DFT results

Ta6Sn3C4 (P-6m2) | r2SCAN | magnetic moment: 0.00 μB per atom